DFT results

At the LAK with a full core hole on r2SCAN geometries level, an O atom (neighbours In at 2.11 Å (which has 5 O), In at 2.12 Å (5 O), In at 2.13 Å (5 O); 2.81 Å from the defect) at an O vacancy (charge 0; the missing O was bonded to 1 In, 1 Ga and 1 Zn; nearest metals Ga at 1.7 Å, Zn at 1.8 Å, In at 2.4 Å, Zn at 3.2 Å and In at 3.4 Å) in InGaZnO4 (amorphous) (1 eV broadening, energies calibrated against the measured ZnO peak) (remark: such values missed their lab check; a learned potential made the glass) shows an O K-edge XANES onset energy at σ = 0.25 Mb of 531.22 eV, an absorption-weighted mean photon energy ⟨E⟩ at the O K edge from 528 to 548 eV of 538.28 eV, an O K-edge NEXAFS peak position (1st of 3) of 532.7 eV, an energy of the 2nd of 3 maxima in the oxygen K-edge X-ray absorption spectrum of 539.5 eV and an O K-edge absorption peak energy (3rd of 3 peaks) of 544.2 eV.